Simulation summary

| Formula | Case | Theory | Remark | TS bond length of the new H-N bond [angstrom] | TS bond length of the new Si-N bond [angstrom] | TS bond length of the scissile N-H bond [angstrom] | TS bond length of the scissile Si-N bond [angstrom] | Lower limit of the transition-state imaginary vibrational frequency [cm-1] |
|---|---|---|---|---|---|---|---|---|
| low-cristobalite SiO2(101) carrying 4.9 NH2 per 100 Å² | reaction N-H* + SiH(NMe2)3 → N-SiH(NMe2)2* + HNMe2 (first ligand exchange), A_cell = 1.63 nm² | r2SCAN+rVV10 | the surface is metastable, as it has a lower form | 1.14 | 2.40 | 1.51 | 1.87 | 432 |